DFT results

compound  symmetry  case  functional  remark  result  observed
Al2AsGa3InN5  No. 143  -  DFT (PBEsol)  -  electron band mass 0.16 m0  -
rock salt ClRb  -  (001) surface, 6.5 Å slab  r²SCAN+D3(BJ)  doubtful: it includes the strain energy of another functional's geometry  surface energy σ 0.2 J m-2  -
Cl5Cs2HgIPd  No. 107  -  SevenNet-0 (machine-learned potential)  -  volume per atom 35 Å³/atom  -
ordered In0.6Al0.4As0.2P0.8  No. 1  Ti(In) (site 1 of 3), substitution level 1/9  DFT (PBE)  -  total spin magnetic moment of the cell 0.998 μB; maximum site-projected spin moment 0.730 μB  -
wurtzite TeZn  -  (10-10) surface, 7.4 Å slab  DFT (PBEsol)  -  electron affinity (EA) 3.4 eV  TeZn (cubic, F-43m): electron affinity 3.53 eV (298 K)
O4Sn3Zn  No. 25  two-dimensional crystal, 2L  r²SCAN+D3(BJ)  -  average nearest-neighbor distance ⟨dNN⟩ 2.093 Å; vertical distance between the top and bottom atoms 7.143 Å; average spacing between adjacent layers 4.834 Å  -
Te-I  -  (0001) surface, 9.9 Å slab  DFT (PBE)  -  surface energy σ 0.3 J m-2  -
AgInSe2  No. 129  (100) surface, 5.9 Å slab  PBE+D3(BJ)  -  DOS within ~0.2 eV of EF 0.580 states/eV per atom  -
ITl  -  two-dimensional crystal  r2SCAN meta-GGA  -  IP 5.6 eV  -
zinc blende GaSb  -  (110) surface, 13.0 Å slab  DFT (PBEsol)  -  surface energy σ 0.6 J m-2  -
Co2NiSi6  No. 139  (100) surface, 7.5 Å slab  WC  doubtful: it includes the strain energy of another functional's geometry  surface energy σ 1.9 J m-2  -
2H-MoTe2  P63/mmc  under +2% of biaxial strain in the (0001) plane  rev-vdW-DF2  -  lattice parameter a 3.604 Å  unstrained MoTe2 (C7, P63/mmc): a = 3.51, c = 14 Å
rutile IrO2  -  (100) surface, 9.0 Å slab  DFT (PBE)  -  DOS within ~0.2 eV of EF 0.705 states/eV per atom  -
BiS2  No. 12  (001) surface, 4.4 Å slab  PBE0@PBE  -  IP 6.4 eV  -
Hf2ZrSnO8  Pmmm  -  DFT (PBEsol)  -  lattice parameter a 3.207 Å; b-axis lattice constant 6.803 Å; unit cell dimension c 6.835 Å  -
Ti2STe2Se  -  sheet  DFT (PBE)  doubtful: the cell and its end members may not have kept one structure  mixing enthalpy ΔH_mix with respect to Ti2SSe3 and Ti2STe3 in the same 2D structure -4.672 meV/atom  -